Simulation summary

At the DFT (r2SCAN) level, the Ta-Fe-Co compound TaFeCo₂ (space group P4/mmm) shows a site moments (Ta) of -0.35 μB, a site moments (Fe) of 2.34 μB and a site moments (Co) of 0.66 μB.

According to DFT (r2SCAN), ErCuPb (space group P63mc) has a plasma frequency of 2.13 eV, a rms Fermi velocity of 5.68 ×10⁵ m/s, a resistivity times mean free path of 67.7 ×10⁻¹⁶ Ω m², a lowest plasma frequency of 1.44 eV, a highest plasma frequency of 2.40 eV and a resistivity times mean free path along best axis of 55.2 ×10⁻¹⁶ Ω m².

At the r2SCAN+rVV10 shifted to the HSE06 gap level, K₂MgSnS₄ (potassium magnesium tin sulfide) (space group I4̄) shows a refractive index at 589 nm (across c) of 2.15 and a refractive index at 589 nm (along c) of 2.05.

According to DFT (r2SCAN), YPaS₃ (yttrium protactinium sulfide) (space group Pnma) has a resistivity times mean free path along worst axis of 166 ×10⁻¹⁶ Ω m².